Ti5 W1 Zn2 (space group I4/mmm) | r2SCAN | DOS at E$_{F}$ with SOC 0.94 per eV per atom | atomization energy per atom with SOC 4.33 eV per atom
Nb4NiRh4 (space group I4/mmm) | r2SCAN | occupation n_4d per Nb atom 4.1 | occupied Nb 4d band center relative to the Fermi level -2.83 eV | occupation n_3d per Ni atom 8.8 | occupied Ni 3d band center relative to the Fermi level -2.16 eV | occupation n_4d per Rh atom 8.2 | occupied Rh 4d band center relative to the Fermi level -3.42 eV
Ac3 O6 Pd1 (space group P$\bar{1}$) | r2SCAN | separation of the two highest valence bands in the VBM spin channel 0.14 eV
YPd7 (space group Fm-3m) | r2SCAN | interband part of Im ε(ω) at a photon energy of 0.5 eV 112 | interband part of Im ε(ω) at a photon energy of 0.75 eV 58 | interband part of Im ε(ω) at a photon energy of 1 eV 50 | interband part of Im ε(ω) at a photon energy of 1.25 eV 29 | interband part of Im ε(ω) at a photon energy of 1.5 eV 18 | interband part of Im ε(ω) at a photon energy of 2 eV 13
C1 Na2 O7 P1 Sc1 (space group P2$_{1}$/m) | r2SCAN | nearest-neighbour bond length d(C–O) 1.25 Å | nearest-neighbour bond length d(P–O) 1.53 Å | nearest-neighbour bond length d(Sc–O) 2.09 Å | nearest-neighbour bond length d(Na–O) 2.24 Å
In1 Nb1 O5 Sr1 (space group C2/c) | r2SCAN | electron effective mass for density of states calculations 0.61 m₀ | N$_{c}$ at 300 K 1.2e+19 cm⁻³ | spacing of the two lowest CBs 0.26 eV | m$_{h}$* 3.0 m₀ | m$_{dh}$* 5.1 m₀ | valence-band effective DOS at 300 K 2.9e+20 cm⁻³
Ca4MgAl2 (space group R-3m) | r2SCAN | real permittivity ε′ at 633 nm 0.62 | dielectric loss factor ε″ at 633 nm wavelength 11
O9 P2 Sn4 (space group P2$_{1}$/c) | r2SCAN | energy above the convex hull 15 meV atom⁻¹ | crystal binding energy relative to isolated atoms 4.93 eV per atom | calculated density 4.73 g/cm^3 | ΔH$_{f}$ (incl. SOC) -1.893 eV per atom